Calculated properties

Crystal  Case  Functional  ¹⁴N quadrupole coupling constant e²qQ/h [MHz]  net spin within the atom's Voronoi cell [electrons]
beta-Si3N4  tantalum interstitial defect (Ta(i)), charge +3, spin 1, about S6 symmetry, nucleus: N with 3 Si at 1.69 to 1.74 Å, 4.47 Å from the atom with the most spin, mean of 6 alike  r²SCAN on HSE06 geometries  -2.37  0.004